First-principles data

gas-phase abstraction Al(CH3CH(CH3)O)(CH3)2 + Cl → Al(CH3CH(CH3)O)(CH2)(CH3) + HCl by ωB97X-D3(BJ) -> Hirshfeld atomic charge of aluminum in product 1 0.58 e, Cl-H distance (new bond, second product) 1.28 Å, Mayer bond index for the Cl-H bond formed in the second product 0.99, Hirshfeld charge on Cl in the second product -0.13 e
As impurity at the Σ9 (114)[11̄0] symmetric tilt grain boundary in body-centered cubic Mo, substituted for Mo where the boundary is most open, one solute atom per 0.84 nm² of grain boundary by r2SCAN (remark: this method missed its lab check) -> segregation energy relative to a substitutional site in bulk Mo (negative = favorable segregation) -0.39 eV
elementary step Si₃H₈* → SiH₃SiH₂* + SiH₃* on the Si-terminated tetragonal WSi₂(112) slab bearing 14.5 additional Si adatoms per nm², periodic surface cell of 1.24 square nanometres by optB88-vdW//rev-vdW-DF2 (remark: the same calculation in rev-vdW-DF2 missed its lab check on clean surfaces' barriers; an adsorbed state may be short-lived; the surface itself rearranges; the layer rearranges into a lower form than its reference; the search may have missed a lower arrangement of the layer) -> reverse reaction barrier with respect to separately adsorbed products 2.79 eV
F-doped 2H-MoSe₂ (P63/mmc, 6.25% of Se sites substituted, 2.0×10²¹ cm⁻³), bulk layered host, neutral dopants in periodic supercell geometry, lattice held at undoped r2SCAN+rVV10 values, site sym. m, w/o SOC by r2SCAN on r2SCAN+rVV10 geometries (remark: not checked against measurements; another form is close in energy, and other methods may prefer it) -> shift on doping of the fourth-lowest level into which the conduction band edge splits (majority spin) 0.106 eV, spectral weight of the fourth-lowest level into which the conduction band edge splits (majority spin) 17 %, shift on doping of the fifth-lowest level into which the conduction band edge splits (majority spin) 0.219 eV, spectral weight of the fifth-lowest level into which the conduction band edge splits (majority spin) 21 %
zinc-blende GaAs (F-43m), interstitial Ti, net spin 2 μB at charge +2 and 3 μB at charge +1 by DD-r2SCAN (remark: such values missed their lab check) -> E(q = +2, Req of q = +1) − E(q = +2, Req of q = +2) 0.11 eV, S (q = +2, from the q = +1 geometry) 6.2, accepting-mode phonon energy ħΩ for charge state +2, along the +2/+1 configuration coordinate 17 meV, E(q = +1, Req of q = +2) − E(q = +1, Req of q = +1) 0.12 eV, S (q = +1, from the q = +2 geometry) 6.1, accepting-mode phonon energy ħΩ for charge state +1, along the +2/+1 configuration coordinate 18 meV
pristine Rh(111), band of the antisymmetric Hf-Cl stretch of Cl bonded to Hf and Rh (one mode per cell) at the reacting site after the step HfCl4 → HfCl3* + Cl*, slab model with a cell area of 1.0 nm² by rev-vdW-DF2 (remark: such values missed their lab check in r2SCAN+rVV10; the product may have lower forms) -> harmonic frequency 314 cm⁻¹
gallium nitride, Li–F defect pair (Li_Ga–Fᵢ), N↑ − N↓ equivalent to 0 μB at q = -1 and 1 μB at q = -2 by DD-r2SCAN (remark: a lower electronic state was found; such values missed their lab check) -> E(q = -1, Req of q = -2) − E(q = -1, Req of q = -1) 2.05 eV
amorphous InGaZnO4 with 6.9 OH per nm², band of the antisymmetric N-C stretch of CH2 bonded to C and N (mixed with the rock of CH3 bonded to C; one mode per cell) at the reacting site before the step O-SiH2(NEt2)* + H2O → O-SiH2(OH)* + HNEt2 (earlier: SiH2(NEt2)2 binds at O-H and loses NEt2 as HNEt2), 1.2 nm² cell by PBEsol (remark: such values missed their lab check in r2SCAN+rVV10; one small patch, and a learned potential made the glass) -> harmonic frequency 1165 cm⁻¹